crystal & space group & method & elastic constant C13 [GPa] & elastic constant C33 [GPa] & elastic constant C44 [GPa] & Poisson's ratio (Hill average) & longitudinal speed of sound in a polycrystal [km/s] & transverse speed of sound in a polycrystal [km/s] \\
\hline
Bi1 Br6 In1 Na2 & R3, rhombohedral & PBEsol & 13.92 & 22.07 & 6.98 & 0.367 & 2.343 & 1.075 \\